According to transition-state theory on optB88-vdW//r²SCAN+rVV10, the reaction OH* + aniline → NHPh* + H2O on amorphous SiO2 with 4.1 OH per nm² (1.45 nm² cell, gas at 10 Pa) (remark: r2SCAN+rVV10 missed its lab check on sticking probabilities; one patch of a glass that a learned potential made; the slab has a lower form) has an Arrhenius activation energy of the surface reaction starting from the adsorbed state at 250 °C of 1.80 eV, a common logarithm of the forward reaction rate coefficient (per second, from the adsorbed state) at 250 °C of -5.5, a log10 of the rate constant of the reverse reaction in s⁻¹ at 250 °C of 11.0 and a log10 of the probability of reaction per gas-surface collision at 250 °C of -11.3.